Simulation summary

HSE06 (relaxed in HSE06) run on N on O's site in amorphous InGaZnO4 of low density (4.75 g/cm³), at an O site originally bonded to Ga at 1.83 Å, Ga at 1.85 Å, Zn at 1.90 Å, Fermi level at the conduction band minimum, against ½N2 and ½O2 (remark: a learned potential made the glass; not checked against measurements, and a related check on crystals missed; one site in one model) finished: defect formation energy, q = 0 = 4.69 eV, defect formation energy, q = -1 = 4.32 eV
DFT-r2SCAN run on monoclinic HfO2 (P21/c), Os on Hf's site, net spin 3 μB at charge +1 and 2 μB at charge 0 (remark: the host also self-traps holes; such values missed their lab check) finished: emission linewidth at 0 K for hole capture by the 0 charge state = 0.48 eV
DD-PBE0 run on self-trapped hole center in the peroxide configuration (q = +2) in amorphous In-Ga-Zn oxide (10:1:1 cation ratio), on atoms within a few Å of an O site at the top of the valence band, originally bonded to In at 2.04 Å, In at 2.06 Å, In at 2.11 Å (remark: a learned potential made the glass; not checked against measurements, and a related check on crystals missed; a single hole may be bound too weakly; one site in one model) finished: effective correlation energy U = -0.92 eV
LC-ωPBE + transition-state theory with a kT/h prefactor run on Si dangling-bond defect (nearest neighbors: two O, one Si) near the Si₀.₇₅Ge₀.₂₅(110)/SiO₂ interface with the Si₀.₇₅Ge₀.₂₅ epitaxially strained to Si, 1.4 Å into the amorphous SiO2 from interface 1, total charge 0, reaction: Si• + HCl → Si-Cl + H (remark: one path at one site in one model; not checked against measurements) finished: order of magnitude, log10(k/s⁻¹), of the forward rate with zero-point vibrational energy correction at 125 °C = 3.7, order of magnitude, log10(k/s⁻¹), of the forward rate with zero-point vibrational energy correction at 400 °C = 7.7, log10(k_reverse [s⁻¹]) at 125 °C, incl. ZPE = -1.2, log10(k_reverse [s⁻¹]) at 400 °C, incl. ZPE = 4.8